DFT (r2SCAN) run on Zn2Ni3SbO8 in P4332, (110) surface finished: γ_surf = 1.50 J m⁻²
the study of doping limits (r²SCAN, against HSE06's band edges) run on Li2MgCdAs2 in P-4m2 finished: n-type doping limit (E_CBM − E_F) = 0.37 eV, p-type doping limit above the VBM = -0.08 eV